Simulation summary

a-TiO2 slab with 4.1 surface OH per nm², reaction O-[C5H13O2Si]* + HfCl4 → O-HfCl3* + [C5H13O2Si]Cl* at a full inhibitor layer of trimethoxy(propyl)silane (bound by Si(nPr)(OMe)3 + H* → SiC5H13O2* + CH4O; 2.0 per nm²), 1.46 nm² of surface per supercell by ωB97M-V//r2SCAN+rVV10 (remark: not checked against measurements; one patch of a glass that a learned potential made; the top may be a constrained point on the way into the layer) -> transition-state energy (relative to the separated reactants) -0.60 eV
a-InGaZnO (In:Ga:Zn = 2:1:3), Zn atom (bonded to 5 O; 2.94 Å from the defect) at interstitial H (charge +1; as a hydroxyl; nearest metals Zn at 2.5 Å, In at 2.7 Å, In at 2.7 Å, In at 2.7 Å and Zn at 2.9 Å) by r²SCAN (remark: such values missed their lab check; a learned potential made the glass; includes a lasting rearrangement of the glass) -> quadrupole coupling C_Q of ⁶⁷Zn 13.9 MHz, field-gradient asymmetry η 0.71
NH3-facilitated water attack on cluster-modeled SiO2 (SiF3-OSi(OH)3) with Si-O bond rupture in an aqueous medium, microsolvated by 3 extra waters, 1 mol/L etchant, associative route, not the most favorable path found by ωB97M-V/C-PCM//B3LYP-D4 (remark: this method missed its lab check) -> Gibbs energy barrier at 25 °C (largest rise from the reactants or any minimum reached first) 73.2 kJ/mol
InGaZnO4 (amorphous, low density, 5.53 g/cm³), Zn atom (bonded to 4 O; 3.89 Å from the defect) at an O vacancy (charge 0; the missing O was bonded to 2 In and 1 Ga; nearest metals In at 1.9 Å, In at 2.0 Å, Ga at 2.9 Å, Zn at 3.9 Å and Zn at 4.0 Å) by LAK on r2SCAN geometries (remark: such values missed their lab check; a learned potential made the glass) -> quadrupole coupling C_Q of ⁶⁷Zn -7.2 MHz
β-Si3N4(0001) functionalized with NH2 at 6.0/nm² and NH at 6.0/nm², band of the Si-N stretch of NH2 bonded to Si (mixed with the motion of the slab's own bonds; one mode per cell) at the reacting site after the step N-H* + Hf(NMe2)4 → N-Hf(NMe2)3* + HNMe2, computational cell 1.5 nm² in area by PBEsol (remark: not checked against measurements; the product may have lower forms) -> infrared intensity (per cell, field normal to the surface) 0.1 km/mol
bare Si(001)-2×1 surface, reaction Si3H8(g) → Si2H5* + SiH3* (dissociative adsorption; the two halves go to facing atoms of two dimer rows) at whichever two nearby dimer atoms give the lowest path (bare Si and bare Si), slab model with a 2.36 nm² lateral cell by r2SCAN+rVV10 (remark: not checked against measurements; a state with two lone dangling bonds may have a lower, spin-polarized form) -> reaction energy (from the separated reactants to the product) -2.47 eV
(CH3)2NNH2 adsorbate on Ir(111) by rev-vdW-DF2 (remark: this method missed its lab check on binding energies) -> harmonic free energy of adsorption at 10 Pa (200 °C) -0.41 eV, harmonic free energy of adsorption at 10 Pa (300 °C) -0.13 eV, harmonic free energy of adsorption at 10 Pa (400 °C) 0.15 eV
a-HfO2 slab with 6.7 surface OH per nm², reaction O-[C6H11]* + HfCl4 → O-HfCl3* + [C6H11]Cl at a full inhibitor layer of 3-hexyne (bound by hexyne + H* → C6H11*; 2.5 per nm²), less one molecule per cell,, 1.19 nm² periodic slab, gas held at 10 Pa by transition-state theory on r2SCAN+rVV10 (remark: not checked against measurements; one patch of a glass that a learned potential made; with estimated vibrations) -> log10 of the prefactor of the reaction from the adsorbed state in s⁻¹ (250 °C) 13.1, log10 of the rate constant of the reaction from the adsorbed state in s⁻¹ (250 °C) -5.1
SiHI on the Co/Si-terminated (110) surface of CoSi2 by RPBE//rev-vdW-DF2 (remark: the same calculation in rev-vdW-DF2 missed its lab check) -> formation energy (against SiH4(g), HI(g) and H2(g)) -0.91 eV
Mo(110) (one adatom), added Mo atom (originally bonded to 4 Mo) carrying 3 acac, periodic surface cell, 1.75 nm² in area by r2SCAN+rVV10 (remark: a state may be metastable) -> Bader charge of the Mo atom 1.49 e, total Bader charge of the ligands -4.23 e, outward displacement of the Mo atom 0.27 Å, length of the Mo atom's shortest bond to the surface 2.60 Å, number of the Mo atom's remaining bonds to the surface 2
planar-constrained hexagonal h-GaN with 16.7% of the cations replaced by B, on a wurtzite-phase (0001) template at -2% epitaxial strain, single quasirandom Ga40B8N48 supercell by LDA (remark: the same calculation in HSE06 missed its lab check) -> theoretical band gap (counting any defect levels) 2.2 eV
H2S adsorbed on hydroxylated tetragonal SrTiO3(001), SrO-ended, with 3.3 OH that bridge two Sr and 3.3 lattice OH per nm², coverage 0.83 per nm², intact by r2SCAN+rVV10 (remark: not checked against measurements; the real surface's reconstruction is left out; the surface is metastable, as it has a lower form; at best metastable, as a reacted form is lower in r2SCAN+rVV10) -> adsorption energy (negative if bound) -0.69 eV